DFT results

* O at the Ir(111)/TiN(001) coincidence interface, most stable interstitial site, one solute atom per 1.02 nm², matched at 16:11 surface cells, rotated by 4.3°, TiN strained by 3.6% and 0.3%: r²SCAN (remark: not checked against measurements; an idealized interface, with no sites tried inside the TiN) segregation energy from substitutional solution in bulk iridium (negative when the solute is bound) -2.28 eV
* P at the fcc Ir Σ9 (114)[11̄0] symmetric tilt GB, replacing Ir at the most open boundary site, coverage of one solute atom per 1.25 nm²: r²SCAN (remark: this method missed its lab check) segregation energy from substitutional solution in bulk iridium (negative when the solute is bound) -1.10 eV
* F segregant at the Ta-terminated Ir(111)/WC-type TaN(0001) coincidence interface, 1 solute per 1.02 nm², 16:13 surface unit cell match, twist angle 13.9°, TaN strain 2.7% and 2.7%: r²SCAN (remark: not checked against measurements; an idealized interface, with no sites tried inside the TaN) segregation energy at the most stable site, relative to a substitutional site in bulk Ir (negative = favorable segregation) -4.25 eV
* Th at the coincidence interface of Ir(111) with β-Si3N4(0001), most stable interstitial site, one solute atom per 1.60 nm², matched at 25:3 surface cells, rotated by 30°, Si3N4 strained by 3.2% and 3.2%: r²SCAN (remark: not checked against measurements; an idealized interface, with no sites tried inside the Si3N4) segregation energy from substitutional solution in bulk iridium (negative when the solute is bound) -5.63 eV
* Cu segregant at the O-terminated Ir(111)/SiO₂(0001) coincidence interface (SiO₂ as α-quartz), most stable interstitial site, one solute atom per 0.83 nm², matched at 13:4 surface cells, rotated by 13.9°, SiO₂ strained by -0.4% and -0.4%: r²SCAN (remark: not checked against measurements; an idealized interface, with no sites tried inside the SiO2; the partner has distorted) segregation energy from substitutional solution in bulk iridium (negative when the solute is bound) -0.78 eV